DFT results

compound; symmetry; system; method; remark; result
cubic Pd₂AuBi; No. 225; point defect Si_Bi, 1 out of 8; vdW-DF3-opt1; -; density of electronic states g(E) within roughly 0.4 eV on either side of the Fermi level 0.378 states/eV per atom
orthorhombic MoW₂O₈; No. 38; point defect N_O (site 2 of 6), dopant: N, 6.25%; DFT-LDA; -; density of electronic states g(E) within roughly 0.4 eV on either side of the Fermi level 0.209 states/eV per atom
tetragonal Ba₂PdAu₃Ga₄; No. 115; neutral point defect V_Ba, cell size N_atoms = 30; HSE12; -; density of electronic states g(E) within roughly 0.4 eV on either side of the Fermi level 0.411 states/eV per atom
monoclinic Zr₃TeSe₅; No. 8; -; rev-vdW-DF2; -; density of electronic states g(E) within roughly 0.4 eV on either side of the Fermi level 0.202 states/eV per atom
hcp elemental silver; No. 194; point defect Pd_Ag, 1 out of 36; r2SCAN+SOC; -; density of electronic states g(E) within roughly 0.4 eV on either side of the Fermi level 0.282 states/eV per atom
hexagonal ZrTi₆Sb₆; No. 191; point defect Mg_Ti, 1 out of 12; HSE06 hybrid DFT; -; density of electronic states g(E) within roughly 0.4 eV on either side of the Fermi level 0.351 states/eV per atom
C38-type manganese aluminum germanide; -; point defect Sn_Ge, dopant: Sn, 12.5%; HISS; -; "density of electronic states g(E) within roughly 0.4 eV on either side of the Fermi level 0.265 states/eV per atom; spin polarization around the Fermi energy -10.41 %; net spin magnetization integrated over the cell 30.35 μ_B; largest atomic spin magnetic moment 4.087 μ_B"
tetragonal cobalt distannide (CoSn₂); No. 140; point defect Pt_Sn, 1 out of 16; HSE06 hybrid DFT; doubtful: this method may have relaxed the cell to another structure than the given one; density of electronic states g(E) within roughly 0.4 eV on either side of the Fermi level 0.370 states/eV per atom
hexagonal vanadium diboride; -; point defect Na_V, 1 out of 8; rMS-RPBEl; -; density of electronic states g(E) within roughly 0.4 eV on either side of the Fermi level 0.333 states/eV per atom
tetragonal Ta₄CuGa; No. 124; neutral point defect Oᵢ, cell size N_atoms = 24; HISS; -; density of electronic states g(E) within roughly 0.4 eV on either side of the Fermi level 0.447 states/eV per atom
hexagonal MgTa₃B₈; No. 191; neutral point defect Hᵢ, cell size N_atoms = 48; HSE12s+SOC; -; density of electronic states g(E) within roughly 0.4 eV on either side of the Fermi level 0.186 states/eV per atom
monoclinic MoPAs; No. 12; -; r2SCAN-L; -; density of electronic states g(E) within roughly 0.4 eV on either side of the Fermi level 0.321 states/eV per atom
monoclinic Ca₂LaYGa₄SiGe₃; No. 8; -; r2SCAN+SOC; -; density of electronic states g(E) within roughly 0.4 eV on either side of the Fermi level 0.332 states/eV per atom
rhombohedral Sn₂Ge₄Te₇; No. 166; point defect In_Ge (site 2 of 2), 1 out of 16; DFT-LDA; -; density of electronic states g(E) within roughly 0.4 eV on either side of the Fermi level 0.432 states/eV per atom
monoclinic Sc₄SbTe₃S; No. 8; -; HSE06 hybrid DFT; -; "density of electronic states g(E) within roughly 0.4 eV on either side of the Fermi level 0.253 states/eV per atom; ΔE_mix vs. C2/m Sc₄SbTe₄ and C2/m Sc₄SbS₄ 20.72 meV atom⁻¹"
orthorhombic La₂Rh₄AgSn₃; No. 21; point defect As_Sn (8-fold site), 1 out of 9; rev-vdW-DF2; -; density of electronic states g(E) within roughly 0.4 eV on either side of the Fermi level 0.626 states/eV per atom